Calculations on a surface Mo atom (bonded to 10 Mo, and to O and Ti of the adsorbate; 0.1 Å above the adsorbate-free surface's top heavy atom; one of 2 alike) beside intact adsorbed Ti(OMe)4 on Mo(110) (clean surface) (surface coverage 0.89 nm⁻²) with r2SCAN+rVV10 yield a lower end of the Mo–Mo bond-length range of 2.67 Å, a longest Mo–Mo bond of 3.34 Å, a distance from surface Mo to the bonded O atom of the adsorbate of 2.16 Å and a distance from surface Mo to the bonded Ti atom of the adsorbate of 2.64 Å.